Computed values

Q: What does PBE0 give for a vacancy–hydrogen defect pair (V_O–H_i) in alpha-quartz germania (remark: v_O–H_i(+3) may not be converged)?
A: The E_bind (V_O^•• + H_i^• ⇌ (V_O-H_i)^•••, positive means attraction) is -0.78 eV.